According to r2SCAN meta-GGA, a threefold-coordinated Ga with a dangling bond, bonded to two As and one O, near the interface of Al2O3 on the cation-terminated In0.5Ga0.5As(001) surface (0.3 Å inside In0.5Ga0.5As from interface 2, where its bottom cation-terminated (001) surface meets Al2O3) (remark: one site in one model; one charge is only metastable; the same calculation in HSE06 failed its lab check on Si and SiC) has a Fermi level position above the In0.5Ga0.5As VBM where the stable charge state changes between +1 and 0 of 0.87 eV.